Calculated properties

Q: What does vdW-DF3-opt2 give for Li4AgH3 (lithium silver hydride) (space group R-3m, #166)?
A: The Wulff-averaged surface energy is 0.55 J m⁻², the flatness of the crystal's equilibrium form is 1, the elongation of the crystal's equilibrium form is 1.22 and the E_form (5 nm NP) is -0.334 eV atom⁻¹.